Simulation summary

At the AMSET (on r²SCAN's bands) level, orthorhombic YF3 in Pnma shows a μn in the cell of 2.2 cm2/V·s and a hole mobility μp in the solar cell of 0.5 cm2/V·s.
At the AMSET (on r²SCAN's bands) level, Ba5Bi2Te2S6 in P-3m1 shows a μn in the cell of 186.7 cm2/V·s and a hole mobility μp in the solar cell of 41.0 cm2/V·s.
At the AMSET (on r²SCAN's bands) level, BaCd2P2 in P-3m1 (light: sun, lifetime: 1, gap: HSE06, bands: semilocal) shows a μn in the cell of 269.3 cm2/V·s and a hole mobility μp in the solar cell of 73.7 cm2/V·s.
At the AMSET (on r²SCAN's bands) level, orthorhombic Bi2S3 (light: 520, lifetime: 1, gap: HSE06, bands: semilocal) shows a μn in the cell of 22.6 cm2/V·s and a hole mobility μp in the solar cell of 8.4 cm2/V·s.
At the AMSET (on r²SCAN's bands) level, the silver zinc gallium sulfide AgZn2GaS4 in I-42m shows a μn in the cell of 315.2 cm2/V·s and a hole mobility μp in the solar cell of 19.8 cm2/V·s.
At the AMSET (on r²SCAN's bands) level, In3AlP4 in I-42m (light: 638, lifetime: 1, gap: HSE06, bands: semilocal) shows a μn in the cell of 1366.4 cm2/V·s and a hole mobility μp in the solar cell of 111.3 cm2/V·s.
At the AMSET (on r²SCAN's bands) level, InGeTe3 in R-3 (light: 638, lifetime: 1, gap: HSE06, bands: semilocal) shows a μn in the cell of 148.0 cm2/V·s and a hole mobility μp in the solar cell of 168.9 cm2/V·s.
At the AMSET (on r²SCAN's bands) level, GeTe2 in I-42d shows a μn in the cell of 74.5 cm2/V·s and a hole mobility μp in the solar cell of 68.0 cm2/V·s.
At the AMSET (on r²SCAN's bands) level, CdAlSbTe in R3m shows a μn in the cell of 1175.7 cm2/V·s and a hole mobility μp in the solar cell of 152.7 cm2/V·s.
According to AMSET (on r²SCAN's bands), ZnAl4As4Se in Pmn21 (light: lamp, lifetime: 1, gap: HSE06, bands: semilocal) has a μn in the cell of 237.0 cm2/V·s and a hole mobility μp in the solar cell of 101.7 cm2/V·s.
At the AMSET (on r²SCAN's bands) level, the cadmium beryllium telluride Cd4BeTe5 in I-4 shows a μn in the cell of 452.3 cm2/V·s and a hole mobility μp in the solar cell of 54.4 cm2/V·s.
According to AMSET (on r²SCAN's bands), tetragonal TlInTe2 has a μn in the cell of 94.7 cm2/V·s and a hole mobility μp in the solar cell of 28.2 cm2/V·s.
According to AMSET (on r²SCAN's bands), BaSiP2 in C2/c has a μn in the cell of 31.8 cm2/V·s and a hole mobility μp in the solar cell of 2.0 cm2/V·s.
According to AMSET (on r²SCAN's bands), MgGa2GeN4 in I-42m has a μn in the cell of 1198.5 cm2/V·s and a hole mobility μp in the solar cell of 72.3 cm2/V·s.
At the AMSET (on r²SCAN's bands) level, MgCdZn2Te4 in I-42m shows a μn in the cell of 397.7 cm2/V·s and a hole mobility μp in the solar cell of 43.0 cm2/V·s.
According to AMSET (on r²SCAN's bands), the lithium niobium chloride LiNb6Cl19 in Pmma has a μn in the cell of 1.1 cm2/V·s and a hole mobility μp in the solar cell of 1.3 cm2/V·s.
At the AMSET (on r²SCAN's bands) level, the barium arsenide BaAs2 in Pc shows a μn in the cell of 23.0 cm2/V·s and a hole mobility μp in the solar cell of 6.2 cm2/V·s.
According to AMSET (on r²SCAN's bands), Mg2Si2AsP3 in C2 has a μn in the cell of 395.0 cm2/V·s and a hole mobility μp in the solar cell of 231.5 cm2/V·s.
According to AMSET (on r²SCAN's bands), the mercury beryllium telluride Hg2BeTe3 in Cmc21 has a μn in the cell of 765.4 cm2/V·s and a hole mobility μp in the solar cell of 80.1 cm2/V·s.
At the AMSET (on r²SCAN's bands) level, chalcopyrite CuGaSe2 shows a μn in the cell of 1905.3 cm2/V·s and a hole mobility μp in the solar cell of 95.3 cm2/V·s.
According to AMSET (on r²SCAN's bands), the thallium thorium telluride Tl2ThTe3 in C2/m has a μn in the cell of 7.1 cm2/V·s and a hole mobility μp in the solar cell of 43.3 cm2/V·s.